DFT results

With harmonic transition-state theory on RPBE//rev-vdW-DF2, we obtain for the reaction Ru(CO)2* → Ru(CO)* + CO* on Ru/Si-terminated CsCl-type RuSi(110) precovered with 8.2 SiCl per nm² (0.97 nm² cell) (remark: the surface itself rearranges; the layer rearranges into a higher form than its reference, and a lower one may exist; the layer has a lower arrangement that the search missed; the barrier may be too high, as the path starts above the reactants' lowest state; the search may have missed a lower arrangement of the layer; the layer is metastable; no saddle was found on the path) a decadic logarithm of the forward rate coefficient in s⁻¹ at 200 °C of 5.3, a decadic logarithm of the forward rate coefficient in s⁻¹ at 300 °C of 6.6 and a decadic logarithm of the forward rate coefficient in s⁻¹ at 400 °C of 7.6. With harmonic transition-state theory on optB88-vdW//rev-vdW-DF2, we obtain for the reaction Ru(CH2CHCHCH2)(PhEt)* → Ru(cyclo[C(CH2CH2)CHCHCHCHCH])(CH2CHCHCH2)* + H* on Ru(10-15) precovered with 5.9 O per nm² (1.69 nm² cell, PhEt: ethylbenzene) (remark: the same calculation in rev-vdW-DF2 missed its lab check on clean surfaces' barriers; the layer rearranges into a higher form than its reference, and a lower one may exist; the search may have missed a lower arrangement of the layer; may be too fast, as any rise to the separated fragments isn't counted) a decadic logarithm of the forward rate coefficient in s⁻¹ at 200 °C of 5.4, a decadic logarithm of the forward rate coefficient in s⁻¹ at 300 °C of 6.5, a decadic logarithm of the forward rate coefficient in s⁻¹ at 400 °C of 7.2 and a log₁₀ of the reaction probability per gas-surface collision at 300 °C, without blocking by the layer of 0.0. Calculations on MoOCl4* + H* → MoOCl3* + HCl* on Si-terminated Mo3Si(110) with a H precoverage of 14.8 per nm² (1.35 nm² cell) with harmonic transition-state theory on r2SCAN+rVV10//rev-vdW-DF2 (remark: the same calculation in rev-vdW-DF2 missed its lab check on clean surfaces' barriers; the layer rearranges into a higher form than its reference, and a lower one may exist; it may split as it lands; the barrier may be too high, as the path starts above the reactants' lowest state; the barrier may be too low, as DFT didn't follow the whole path; may be too fast, as any rise to the separated fragments isn't counted) yield a log10 of the forward rate constant in site⁻¹ s⁻¹ at 200 °C and unit coverages of -7.8, a log10 of the forward rate constant in site⁻¹ s⁻¹ at 300 °C and unit coverages of -4.0 and a log10 of the forward rate constant in site⁻¹ s⁻¹ at 400 °C and unit coverages of -1.3. With harmonic transition-state theory on rev-vdW-DF2, we obtain for the formation of acac* and Si(CH3)2* from Si(CH3)2(OC(CH3)(CHC(CH3)(O)))* on the (111) surface of copper (acac: acetylacetonate) (remark: this method missed its lab check on barriers; no saddle was found on the path) a decadic logarithm of the forward rate coefficient in s⁻¹ at 200 °C of 5.9, a decadic logarithm of the forward rate coefficient in s⁻¹ at 300 °C of 7.5, a decadic logarithm of the forward rate coefficient in s⁻¹ at 400 °C of 8.6 and a log10 of the reverse rate constant in s⁻¹ at 300 °C, per site at unit coverages of 12.2. Calculations on the dissociation of adsorbed CH3CH2OH into CH3CH2O* and H* on Rh(111) bearing 1.3 hexafluoroacetylacetonate per nm² (1.57 nm² cell, hfac: hexafluoroacetylacetonate) with harmonic transition-state theory on r2SCAN+rVV10//rev-vdW-DF2 (remark: the same calculation in rev-vdW-DF2 missed its lab check on clean surfaces' barriers; the slab's lower magnetic state isn't used) yield a decadic logarithm of the forward rate coefficient in s⁻¹ at 200 °C of 2.8, a decadic logarithm of the forward rate coefficient in s⁻¹ at 300 °C of 4.6, a decadic logarithm of the forward rate coefficient in s⁻¹ at 400 °C of 5.8 and a log10 of the reverse rate constant in s⁻¹ at 300 °C, per site at unit coverages of 3.1. With harmonic transition-state theory on optB88-vdW//rev-vdW-DF2, we obtain for the reaction Si3H8* → SiH3SiH2* + SiH3* on Si-terminated tetragonal WSi2(112) precovered with 4.8 CH3 per nm² (1.24 nm² cell) (remark: the same calculation in rev-vdW-DF2 missed its lab check on clean surfaces' barriers; the barrier may be too high, as the path starts above the reactants' lowest state; the layer rearranges into a higher form than its reference, and a lower one may exist; DFT didn't follow the whole path) a decadic logarithm of the forward rate coefficient in s⁻¹ at 200 °C of -6.7, a decadic logarithm of the forward rate coefficient in s⁻¹ at 300 °C of -3.5, a decadic logarithm of the forward rate coefficient in s⁻¹ at 400 °C of -1.2 and a log₁₀ of the reaction probability per gas-surface collision at 300 °C, without blocking by the layer of -16.3. With harmonic transition-state theory on rev-vdW-DF2, we obtain for the transfer of one hydrogen atom from HCOOH* to the surface, leaving HCOO*, on Mo(110) initially covered with 2.3 EtCp groups/nm² (1.75 nm² cell) (remark: this method missed its lab check on clean surfaces' barriers) a decadic logarithm of the forward rate coefficient in s⁻¹ at 200 °C of 10.3, a decadic logarithm of the forward rate coefficient in s⁻¹ at 300 °C of 10.8, a decadic logarithm of the forward rate coefficient in s⁻¹ at 400 °C of 11.1 and a log10 of the reverse rate constant in s⁻¹ at 300 °C, per site at unit coverages of -1.3. Calculations on the reaction Al(CH3)2Cl* → Al(CH3)Cl* + CH3* on Al-terminated RuAl(100) precovered with 1.9 chd per nm² (1.61 nm² cell, chd: 1,3-cyclohexadiene) with harmonic transition-state theory on RPBE//rev-vdW-DF2 (remark: may be too fast, as any rise to the separated fragments isn't counted) yield a decadic logarithm of the forward rate coefficient in s⁻¹ at 200 °C of 4.0, a decadic logarithm of the forward rate coefficient in s⁻¹ at 300 °C of 5.7, a decadic logarithm of the forward rate coefficient in s⁻¹ at 400 °C of 6.8 and a log₁₀ of the reaction probability per gas-surface collision at 300 °C, without blocking by the layer of -9.5.